First-principles data

We ran r2SCAN meta-GGA on C at the asymmetric 61.9° grain boundary (1 -5 5)/(-7 -1 1) (Σ17) in fluorite CoSi2 (energetically lowest configuration sampled, 3.96 solute atoms per square nanometre) (remark: a lower structure may exist) and found that its minimum C-Si internuclear distance is 1.84 Å, its mean Bader charge on solute C is -1.55 e and its mean Voronoi cell volume of solute C is 9.5 Å3.

When a Ga atom (bonded to 4 O; 3.80 Å from the defect) at interstitial H (charge -1; as a hydroxyl; nearest metals Zn at 2.5 Å, In at 2.5 Å, In at 2.6 Å, Zn at 2.6 Å and In at 3.6 Å) in low-density amorphous structure of InGaZnO₄ at 5.24 grams per cubic centimetre is calculated with r2SCAN meta-GGA (remark: not checked against measurements; a learned potential made the glass; metals trap two of the electrons, and in HSE06 such forms are almost never as stable as charge +1; includes a lasting rearrangement of the glass; without the cell's charged background, about 0.2 eV higher per unit of positive charge; with the core hole its sign may differ), the initial-state Ga 1s binding energy relative to the average for gallium in the defect-free film is -0.06 eV and the initial-state gallium 1s core-electron binding energy minus that of the same atom without the defect is -0.02 eV.

When an isolated slab with 6 metal-atom layers built from bulk P21/c ZrO₂ in the (001) orientation (1 NH₃ adsorbed on each surface per 27 Å² cell) is calculated with HSE06 on r2SCAN+rVV10 geometries (remark: not checked against measurements), the surface energy σ (mean of both faces, relative to the crystal and free NH3 at 0 K) is 0.78 J/m2, the formation energy relative to monoclinic P21/c bulk and gas-phase NH₃ at 0 K is 217.6 meV per cation and the reaction energy per NH₃ taken up by the bare film (negative if exothermic) is -1.168 eV.

We ran DD-RSH-CAM on Zn at an interstitial site in 2H-WS₂ in P6₃/mmc (remark: a lower state may be missing; this method missed its lab check on levels) and found that its zero-phonon line energy E_ZPL for capture of a hole by the defect with charge 0 is 0.93 eV, its E_rel (h⁺ capture at q = 0) is 0.02 eV, its vertical emission energy for radiative hole capture by the 0 state is 0.91 eV and its PL band width W(300 K) for hole capture by the 0 state is 0.08 eV.

We ran ωB97M(2)//PBE0-D3(BJ) on the gas-phase reaction Sn(NMe2)3(OiPr) → Sn(NMe2)3 + OiPr (remark: not checked against measurements) and found that its bond strength as the dissociation enthalpy at T = 298 K is 323.7 kJ mol⁻¹.

When the surface reaction C₂H₂* + O* ⟶ CHC* + OH* on the Ni(111) slab is calculated with harmonic transition-state theory on r2SCAN+rVV10//rev-vdW-DF2 (remark: the same calculation in rev-vdW-DF2 missed its lab check on barriers), the log10 of the forward rate constant in s⁻¹ at 200 °C, per site at unit coverages is -1.0, the log10 of the forward rate constant in s⁻¹ at 300 °C, per site at unit coverages is 1.5, the log10 of the forward rate constant in s⁻¹ at 400 °C, per site at unit coverages is 3.3 and the 300 °C reverse rate constant per site at unit coverages, log10(k/s⁻¹) is 3.9.

We ran HSE06 ΔSCF on r2SCAN+rVV10 geometries on a Cl atom (in ClHf; bonded to Hf) of the adsorbed product of the step O-H* + (O)2HfCl2* → (O)3HfCl* + HCl (earlier: HfCl4 binds at O-H and loses Cl as HCl, then the grafted group loses Cl as HCl to another O-H) on amorphous SiO2 with 4.1 OH per nm² (coverage 0.69 per nm²) (remark: not checked against measurements; one small patch, and a learned potential made the glass; the surface is metastable, as it has a lower form; the product may have lower forms) and found that its ΔBE(Cl 2p3/2) vs. Cl bonded to Hf in HfCl₄(g) is -0.84 eV.

We ran HSE06 ΔSCF on r2SCAN geometries on Hf substituting for In complexed with an In vacancy defect in bixbyite In₂O₃ (charge -2, on the In site with 6 O at 2.18 Å and the In site with 6 O at 2.13 to 2.23 Å, atom: Hf with 6 O at 1.97 to 2.24 Å, part of the defect) (remark: such values missed their lab check, which had only other elements; the frozen core may make Hf's shifts 10 to 20% too large) and found that its ΔE_B(Hf 4f) relative to Hf_In (q = +1) is -1.37 eV.

We ran vdW-DF2 on Si(OEt)4 adsorbed on bare Pt(111) (intact molecule, surface coverage 0.94 nm^-2) (remark: the same calculation in r2SCAN+rVV10 missed its lab check) and found that its adsorption energy, negative when adsorption is favourable is -1.00 eV.

We ran r2SCAN meta-GGA on an H atom (neighbours In at 1.84 Å (which has 5 O), In at 2.01 Å (3 O); nearest O at 2.69 and 2.73 Å) at an O vacancy holding two H (charge 0; as two H on metals; the missing O was bonded to 3 In; nearest metals In at 1.7 Å, In at 2.3 Å, In at 2.3 Å, In at 3.1 Å and In at 3.6 Å) in amorphous In-Ga-Zn oxide (In:Ga:Zn = 10:1:1) (remark: such values missed their lab check, which had only other elements; a learned potential made the glass) and found that its ²H quadrupole coupling C_Q (eQV_zz/h) is 0.050 MHz and its electric field gradient asymmetry parameter is 0.37.

We ran DFT (PBEsol) on Ag solute substituting for W at the edge dislocation with Burgers vector 1/2⟨111⟩ in W in Im-3m (slip vector 1/2⟨111⟩ on (110), line sense along ⟨112⟩, one defect per 7.7 Å of dislocation length) and found that its d_NN(Ag) at the dislocation core is 2.73 Å, its Löwdin charge on Ag at the dislocation core is 0.55 e, its core-centre distance of the minimum-energy site is 1.8 Å and its excess Voronoi cell volume at its preferred segregation site in the solute-free core is 16.7 %.

When SiMe3(OMe) adsorbed on bare C54-TiSi2(001) (coverage 0.64 per nm², intact) is calculated with r2SCAN+rVV10 (remark: not checked against measurements; the thin slab distorts; the surface is metastable, as it has a lower form; at best metastable, as a reacted form is lower in r2SCAN+rVV10; a bond of the surface opens), the adsorption energy, negative when adsorption is favourable is -1.18 eV.